Computed values

* CrAuF6 (chromium gold fluoride) [R-3]: r²SCAN+rVV10 maximum spin magnetic moment on a single atom 2.244 μB
* CdVO3 (cadmium vanadium oxide) [Pnma], (100) face, thickness t = 14.3 Å: r²SCAN+D3(BJ) maximum spin magnetic moment on a single atom 0.786 μB
* Li3IrO4 (lithium iridium oxide) [P-1]: MS0 maximum spin magnetic moment on a single atom 1.095 μB
* wolframite-type GaTaO4 [P2/c], Lu substituting for Ta, 1 in 8: DFT-PBEsol maximum spin magnetic moment on a single atom 0.241 μB
* LiTiSi2O6 clinopyroxene [C2/c], (001) face, thickness t = 9.9 Å: DFT-r2SCAN maximum spin magnetic moment on a single atom 0.000 μB
* Mg5Ni3O8 [R-3m]: BEEF-vdW maximum spin magnetic moment on a single atom 1.549 μB
* K2MnH6 [Fm-3m]: DFT-PBEsol maximum spin magnetic moment on a single atom 2.485 μB
* Cs2KMoBr3Cl3 [Fmm2]: DFT-HSE06 maximum spin magnetic moment on a single atom 2.545 μB
* Cs2CrF6, (110) film, about 13 Å thick, with Cl for the outermost F: DFT-PBEsol maximum spin magnetic moment on a single atom 1.767 μB
* AgFeF4 (silver iron fluoride) [Cmcm]: r²SCAN+rVV10 (remark: not the ground state) maximum spin magnetic moment on a single atom 4.146 μB
* KLiCu2Cl4 (potassium lithium copper chloride) [I222], v_Cl^{0}, cell size N_atoms = 32: r²SCAN+D3(BJ) (remark: doubtful: the result may have an error that comes from the set-up or the analysis) maximum spin magnetic moment on a single atom 0.133 μB
* Na3CrSiCO7 [P21/m]: HISS maximum spin magnetic moment on a single atom 2.567 μB